Simulation summary

Crystal  Symmetry  Case  Functional  Calculated bandgap [eV]
SnH₄ (stannane)  No. 227  -  HSE06  0.0
LiCaBi intermetallic  No. 189  -  PBE  0.6
Ni3Al3Si4  Im-3m  -  PBE  0.0
Cs4BaU3O12  Im-3m  -  HSE06  3.6
AuInS2  R-3m  -  HSE06  1.9
TlAgF₆ (thallium silver fluoride)  No. 148  -  HSE06  2.6
Ca5V2N6  C2/m  -  HSE06  1.3
YMg3As3  R3m  -  HSE06  1.2
YRhTe (yttrium rhodium telluride)  No. 216  start: r²SCAN  GW (G0W0 from r2SCAN)  0.8
Ta₂NbBr₇ (tantalum niobium bromide)  No. 139  -  HSE06  0.9
Cs2Nb3Tc3Te6  P-6  -  HSE06  1.1
SrAc₂S₄ (strontium actinium sulfide)  No. 122  -  DD-r2SCANH with spin-orbit coupling  3.9